Computed values

Crystal	Space group	Case	Theory	Remark	Energy of substitution [eV]
ordered Mg0.2Cd0.4Hg0.4Te	F222	point defect Se_Te (next to 4 Hg), site fraction 1/15	PET-OMat-S (machine-learned potential)	-	-0.04
KICl2	P63/mmc	point defect Na_K, site fraction 1/8	r²SCAN	-	0.48
zinc tantalum oxide (ZnTa2O6)	P42/mnm	point defect Mo_Zn, site fraction 1/4	HSE	-	1.35
Nb4Mo3Cr	P4/mmm	Zr substituting for Nb (8-fold site), 1 in 16	optB88-vdW	doubtful: it includes the strain energy of another functional's geometry	0.37